Crystal, Space group, Case, Functional, Work function [eV]
ScBN2, C2/m, "(001) face, t_film = 9.9 Å", BLYP, 4.11